{"compound": "orthorhombic boron monoselenide (023)", "space_group": "Cmc21, no. 36", "method": "r²SCAN+rVV10", "remark": "perhaps lowered by a distortion", "surface energy [J/m2]": 0.4}
{"compound": "Sc2HfTaOs4", "space_group": "R-3m", "system": "(0001) surface", "method": "DFT (r2SCAN)", "surface energy [J/m2]": 3.0}
{"compound": "hexagonal YInS2 (0001)", "space_group": "P63/mmc, no. 194", "method": "r²SCAN+rVV10", "surface energy [J/m2]": 0.2}
{"compound": "Ag3Zn4", "space_group": "P63/m", "system": "(11-20) surface", "method": "DFT (r2SCAN)", "surface energy [J/m2]": 0.9}
{"compound": "cubic ordered Hg0.125Cd0.875Te (100)", "space_group": "F-43m, no. 216", "method": "r²SCAN+rVV10", "surface energy [J/m2]": 0.4}
{"compound": "Zn(OH)Cl", "space_group": "Pbca", "system": "(102) surface", "method": "DFT (r2SCAN)", "surface energy [J/m2]": 0.3}
{"compound": "Ba12Sr4Ca7BeMo8O48", "space_group": "Cm", "system": "(110) surface", "method": "DFT (r2SCAN)", "surface energy [J/m2]": 0.9}
{"compound": "ZrSn3O8", "space_group": "Pmn21", "system": "(031) surface", "method": "DFT (r2SCAN)", "remark": "may be polar", "surface energy [J/m2]": 1.5}
{"compound": "orthorhombic Lu2MnMo2O12 (001)", "space_group": "Pbcn, no. 60", "method": "DFT (r2SCAN)", "surface energy [J/m2]": 0.6}
{"compound": "hexagonal Ni5ZnGe3 (11-22)", "space_group": "P63/mcm, no. 193", "system": "spin-restricted", "method": "DFT (r2SCAN)", "surface energy [J/m2]": 1.1}
{"compound": "triclinic Cs4Bi2O5 (011)", "space_group": "P-1, no. 2", "method": "r²SCAN+rVV10", "surface energy [J/m2]": 0.3}
{"compound": "ScTi2Tc4", "space_group": "R-3m", "system": "(11-20) surface", "method": "DFT (r2SCAN)", "surface energy [J/m2]": 2.5}